solid Cr(C10H16Si)(CO)3 (C10H16Si has SMILES Cc1ccc([Si](C)(C)C)cc1), molecular solid crystallizing in P21/c, primitive cell containing 4 formula units
functional: rev-vdW-DF2
average chromium–carbon bond length: 2.091 angstrom
nearest C–H distance between neighboring molecules: 2.71 angstrom
nearest O–H distance between neighboring molecules: 2.46 angstrom
shortest H···H contact between neighboring molecules: 2.28 angstrom
nearest Cr–O distance between neighboring molecules: 4.05 angstrom